First-principles data

Crystal & System & Method & Result \\
\hline
gaseous Pt(CO)3(NMe3) & name: tricarbonyl(trimethylamine)platinum & ωB97M-V//ωB97X-D3(BJ) & Pt 5d character of the orbital vacated on vertical ionization 42 %; N 2p character of the orbital vacated on vertical ionization 27 %; C 2p character of the orbital vacated on vertical ionization 8 %; H 1s character of the orbital vacated on vertical ionization 7 %; O 2p character of the orbital vacated on vertical ionization 4 %; RMS radius of the orbital vacated by vertical ionization 2.0 Å \\
gaseous Pt(CO)2(NMe3) & name: dicarbonyl(trimethylamine)platinum & ωB97M-V//ωB97X-D3(BJ) & Pt 5d character of the orbital vacated on vertical ionization 42 %; N 2p character of the orbital vacated on vertical ionization 21 %; C 2p character of the orbital vacated on vertical ionization 11 %; O 2p character of the orbital vacated on vertical ionization 10 %; H 1s character of the orbital vacated on vertical ionization 5 %; RMS radius of the orbital vacated by vertical ionization 2.0 Å \\